At the rev-vdW-DF2 level, free-standing pristine monolayer 1H-TaS2 shows an in-plane lattice constant of 3.323 Å.